* monoclinic Li$_2$BaGeSe$_3$S (#8): r2SCAN+rVV10 mean Bader basin volume (Li) 4.1 Å³, mean Bader basin volume (Ba) 26.8 Å³, mean Bader basin volume (Ge) 14.2 Å³, mean Bader basin volume (Se) 37.8 Å³, mean Bader basin volume (S) 34.0 Å³